## rhombohedral Co₂Ni₅Ga₄Sb₄ (space group R3̄m)
r2SCAN+rVV10 results
bulk modulus: 143 GPa

## cubic Ni₈Zn₃Si₁₃(110) surface (space group F4̄3m), no spin
r²SCAN results
specific surface energy: 1.52 J/m^2

## Ca3Ta2O8 (space group I41/a)
r²SCAN results
average volume per atom: 13.1 Å³ per atom

## rhombohedral ScNiB₃(0001) surface (space group R3̄m)
r²SCAN results
remark: on (0001), next to Ni
dissociative adsorption barrier of gas-phase H₂O (r2SCAN): 0.94 eV
DFT-r2SCAN reaction barrier for H₂O dissociation from the adsorbed molecular precursor: 1.34 eV
H₂O dissociation TS energy (r2SCAN): 0.94 eV
r2SCAN dissociative adsorption energy of H₂O (adjacent fragments): 0.27 eV

## N3S4O2F (space group P21/c)
r2SCAN+rVV10 results
formation energy from the elements: -0.28 eV atom⁻¹

## tetragonal CsTaNiAs₂ (space group I4̄m2)
r2SCAN+rVV10 results
calculated bandgap: 0.00 eV

## trigonal Hg₃Sc₇N₆ (space group P3̄m1)
r²SCAN results
average volume per atom: 14.0 Å³ per atom

## monoclinic Li₂CuAl₃Ge₆N₁₂ (space group Pc)
r²SCAN results
G-modulus: 105 GPa
elastic modulus: 263 GPa

## triclinic Au₂SiS₃ (space group P1̄), gap: HSE06, wavelength: 589, thickness: 500
r2SCAN+rVV10 with independent particles and HSE06's gap, at long wavelengths results
long-wavelength refractive index (IPA): 2.35
long-wavelength birefringence in the independent-particle approximation: 0.128

## orthorhombic CuAsO₄ (space group Cmmm)
r2SCAN+U+rVV10 results
net magnetization: 0.00 μB per atom

## tetragonal Li₃Ga₃N₄ (space group I4̄2m)
the study of doping limits (r2SCAN, against HSE06's band edges) results
p-type pinning energy relative to the VBM: 2.15 eV
n-type doping limit below the CBM: 1.54 eV
lower of the n-type and p-type doping limits: 1.54 eV

## trigonal BaZnO₂ (space group P3₁21), face: (0 1 2)
r²SCAN results
surface energy γ of the (012) face with its energetically favored termination: 0.84 J/m^2

## Cs2Pt3In5 (space group R-3m)
r2SCAN+rVV10 results
average volume per atom: 29.0 Å³ per atom

## monoclinic Li₃Mg₂Be₂Al₃S₁₀ (space group P2₁)
DD-r2SCANH results
calculated bandgap: 6.15 eV

## orthorhombic CaNiGe₂ (space group Cmcm)
r²SCAN results
average volume per atom: 18.2 Å³ per atom

## cubic Co₃Bi₂S₂ (space group I2₁3)
r2SCAN+rVV10 results
G-modulus: 38 GPa
elastic modulus: 98 GPa

## TiCoSb (space group Pnma)
r²SCAN results
net magnetization: 0.00 μB per atom

## rhombohedral Zr₇C₆ (space group R3̄)
r²SCAN results
bulk modulus: 196 GPa

## tetragonal RhAl₂ (space group I4/mmm)
RPA on RPBE's orbitals, for r2SCAN's lowest face results
surface energy γ (RPA): 1.31 J/m^2

## cubic Mo₃Zn(210) surface (space group Pm3̄n)
r²SCAN results
specific surface energy: 2.78 J/m^2

## hexagonal AlTi₆O₃(0001) surface (space group P6₃/mmc)
GGA-PBEsol results
specific surface energy: 1.89 J/m^2

## Ga4Ti7O16 (space group R-3m), (0001) surface
r²SCAN results
specific surface energy: 0.41 J/m^2

## Mg3WN4 (space group I-42m)
r2SCAN+rVV10 results
average volume per atom: 12.8 Å³ per atom

## triclinic Ba₃Ni₂Cr(P₂O₇)₃ (space group P1̄)
r2SCAN+U results
remark: the magnetic order is undecided
net magnetization: 0.12 μB per atom